Computed values

Crystal, Space group, Method, Remark, Enthalpy of mixing ΔH_mix from the Pm3̄n end members V₃Sn and Nb₃Sn [meV per atom]
Sn₂VNb₅, "P4̄m2, tetragonal", DFT (LDA), doubtful: it includes the strain energy of another functional's geometry, 25.56
Sn₂V₅Nb, "P4̄m2, tetragonal", DFT (LDA), doubtful: it includes the strain energy of another functional's geometry, 22.65